Task: estimate the HSE06 result for the point defect Y_C in diamond (carbon) (charge 0, spin 1/2, about Cs symmetry, nucleus: C with 3 C at 1.46 to 1.50 Å and 1 Y at 1.94 Å, with the most spin, mean of 2 alike).
Answer: isotropic ¹³C hyperfine coupling a 51.4 MHz, axial ¹³C hyperfine coupling b (A∥ = a + 2b) 41.4 MHz, net spin on the atom (in its Voronoi cell) 0.319 electrons, net s spin on the atom (in its PAW sphere) 0.014 electrons and net p spin on the atom (in its PAW sphere) 0.221 electrons

Q: What does r2SCAN give for N on O's site next to a vacancy of O in β-Ga2O3 (C2/m) (on the O site with 4 Ga neighbours at a mean 2.01 Å and the O site with 3 Ga neighbours at a mean 1.87 Å, net spin 1 μB at charge 0 and 0 μB at charge -1, in a metastable form at charge 0) (remark: one charge is never the lowest (negative U); the host also self-traps holes; such barriers missed their lab check, and real ones can be far lower)?
A: The Marcus capture barrier (hole capture at charge -1) is 0.02 eV.